Calculated properties

Q: What does HSE06 give for TiNiP [P6$_{3}$/mmc]?
A: The density of states N(E) averaged over approximately E$_{F}$ ± 0.2 eV is 0.481 states/eV per atom, the Voigt–Reuss–Hill shear modulus is 91.62 GPa, the modulus of elasticity (Hill average) is 236.8 GPa, the elastic tensor component C$_{11}$ is 370.0 GPa, the elastic tensor component C$_{12}$ is 206.3 GPa and the elastic tensor component C$_{13}$ is 97.59 GPa.